DFT results

When the ZrO₂–largely disordered HfV interface, interfacial oxygen 7 nm⁻² is calculated with r2SCAN with HSE06 band edges (remark: a learned potential made the glass; doubtful), the hole injection barrier is 4.183 eV. We ran r2SCAN+rVV10 with HSE06 band edges on Pa-3 RuS2(100) on I41/a SrMoO4(001) and found that its Ev(RuS₂) - Ev(SrMoO₄) is 2.95 eV and its Ec(RuS₂) - Ec(SrMoO₄) is -0.49 eV. We ran r2SCAN+rVV10 on P6₃/mmc Ti (0001) on an I-42m Cu₂HgSiTe₄ (001) substrate and found that its minimum distance across the interface d_min is 2.44 Å and its interfacial dipole shift is 0.19 eV. We ran r2SCAN on ScPd3 on ZnSe(110) and found that its areal energy density of the interface is 0.02 J m-2. We ran r2SCAN+rVV10 on R-3m TlSbTe₂ (0001) on a P6₃mc CdBr₂ (0001) [4H polytype] substrate and found that its W_sep is 0.14 J m-2, its minimum distance across the interface d_min is 3.47 Å and its interfacial dipole shift is 0.05 eV. We ran r2SCAN with HSE06 band edges on a Cu/diamond (110) stack (remark: this method failed its lab check) and found that its electron injection barrier is 4.06 eV and its hole injection barrier is 1.24 eV. As measured, Cu on C (diamond) has a Schottky barrier for holes of 1.5 eV (film, (100) face, 298 to 973 K, B-doped about 1e17 cm-3, I-V thermionic emission fit). We ran r2SCAN with HSE06 band edges on a TiCu₂Al/GaN (000-1) stack (remark: this method failed its lab check) and found that its electron injection barrier is 1.15 eV and its hole injection barrier is 2.00 eV. We ran r2SCAN on a Zr₂Pd/GaAs (001) stack and found that its areal energy density of the interface is -0.66 J m-2. We ran r2SCAN with hybrid band edges on a La₀.₇Al₀.₃O₁.₅ gate dielectric on 4H-SiC (remark: a learned potential made the glass; this method failed a lab check: barrier for electrons) and found that its ΔEc (La₀.₇Al₀.₃O₁.₅ minus 4H-SiC) is 0.411 eV. When the HfO₂ (101) (tetragonal zirconia structure)–Pb (001) interface is calculated with r2SCAN+rVV10, the interfacial distance is 2.56 Å. We ran r2SCAN+rVV10 on F-43m GaSb (110) on a R-3m CsICl₂ (10-11) substrate and found that its W_sep is 1.06 J m-2, its minimum distance across the interface d_min is 2.27 Å and its interfacial dipole shift is -0.53 eV. We ran r2SCAN+rVV10 on R-3m Bi (01-15) on a F-43m CdS (100) substrate (remark: this method failed a lab check: work of separation) and found that its W_sep is 0.37 J m-2. We ran r2SCAN+rVV10 on Pnma YF₃ (010) on an I4/mmm WSi₂ (101) substrate (remark: this method missed its lab check) and found that its total (electronic + ionic) out-of-plane dielectric constant of the film is 8.95. We ran r2SCAN on a TaPt₃/ZnO (10-10) stack and found that its areal energy density of the interface is 1.08 J m-2. When P4/mbm Hf₃Si₂ (111) on an Ia-3 La₂O₃ (110) substrate is calculated with r2SCAN+rVV10 (remark: this method failed a lab check: work of separation), the W_sep is 1.59 J m-2. When I4/m Zr5Te4(100) on F-43m GaN(110) is calculated with r2SCAN+rVV10 (remark: this method failed a lab check: work of separation), the W_sep is 0.58 J m-2. We ran r2SCAN+rVV10 on P-6m2 WN (0001) on a Fd-3m HfMo₂ (111) substrate and found that its W_sep is 6.38 J m-2, its minimum distance across the interface d_min is 2.51 Å and its contact potential difference (CPD) is 0.50 eV. When P-4m2 AlGaAs₂ (112) [zincblende (110)] on I-42d MgGeAs₂ (110) is calculated with HSE06 (remark: not checked against measurements), the Ev(AlGaAs₂) - Ev(MgGeAs₂) is 0.05 eV and the Ec(AlGaAs₂) - Ec(MgGeAs₂) is 0.28 eV. When R-3c Ni₃C (01-12) on a Fm-3m Pt (111) substrate is calculated with r2SCAN+rVV10, the W_sep is 4.23 J m-2, the minimum distance across the interface d_min is 2.44 Å and the contact potential difference (CPD) is -1.21 eV. When P4/mmm NbIr (100) on a F-43m BP (110) substrate is calculated with r2SCAN+rVV10 (remark: this method failed a lab check: work of separation), the W_sep is 3.42 J m-2. We ran r2SCAN with HSE06 band edges on a TiNi/3C-SiC (001) stack (remark: this method failed its lab check) and found that its electron injection barrier is 0.38 eV and its hole injection barrier is 1.84 eV. We ran HSE06 on substitutional Be on the Al or In site at the In₀.₅Al₀.₅As/InP(001) heterointerface (1.43×10¹⁴ per cm²) and found that its E_seg (relative to bulk InP) is -0.18 eV, its E_seg (relative to bulk In₀.₅Al₀.₅As) is -0.03 eV and its partitioning energy (bulk In₀.₅Al₀.₅As minus bulk InP) is -0.15 eV. When Pnma LaScO₃ (001) on a Fd-3m ZnGa₂O₄ (110) substrate is calculated with r2SCAN+rVV10, the W_sep is 2.55 J m-2, the minimum distance across the interface d_min is 1.85 Å and the interfacial dipole shift is -1.95 eV. When the AlₓGa₁₋ₓN (x = 0.4375)/AlₓGa₁₋ₓN (x = 0.8125) interface grown on AlN(0001) is calculated with HSE06 with spin–orbit coupling (remark: this method failed a lab check: barrier for holes), the Ev(Al₀.₄₃₇₅Ga₀.₅₆₂₅N) - Ev(Al₀.₈₁₂₅Ga₀.₁₈₇₅N) is 0.393 eV. When I4₁/amd Mo₂N (001) on an I-42d CuAlTe₂ (001) substrate is calculated with r2SCAN+rVV10, the minimum distance across the interface d_min is 2.76 Å and the interfacial dipole shift is -1.90 eV. We ran r2SCAN+rVV10 with HSE06 band edges on PtTe2 on Mo0.5W0.5Se2 and found that its Ec(PtTe₂) - Ec(Mo₀.₅W₀.₅Se₂) is -0.224 eV. We ran r2SCAN+rVV10 with HSE06 band edges on Pmmn Cu3Sn(001) on P-3m1 Ag2BaS2(10-11) (remark: this method failed a lab check: a barrier's change between two metals on one substrate) and found that its electron injection barrier is 0.80 eV and its hole injection barrier is 1.19 eV. We ran r2SCAN on Sr on 4H-SiC(000-1) and found that its areal energy density of the interface is 1.31 J m-2. We ran r2SCAN on Be replacing Ge or Si at the interface between Si₀.₅Ge₀.₅ and the Si(110) substrate (0.6×10¹⁴ per cm²) (remark: the alloy is an ordered stand-in) and found that its impurity energy at the interface relative to the Si interior is -0.61 eV and its E_seg (relative to bulk Si₀.₅Ge₀.₅) is 0.06 eV. We ran r2SCAN+rVV10 with HSE06 band edges on the PtSSe/WSi₂N₄ vdW heterojunction (remark: this method failed a lab check: barrier for holes) and found that its Ev(WSi₂N₄) - Ev(PtSSe) is 0.284 eV. When an Y₂Au/SiGe (001) stack is calculated with r2SCAN, the areal energy density of the interface is -0.75 J m-2. When a La₀.₈Sc₀.₂O₁.₅ gate dielectric on GaN is calculated with dielectric-dependent PBE0 (remark: a learned potential made the glass), the computed band gap of the dielectric is 5.325 eV.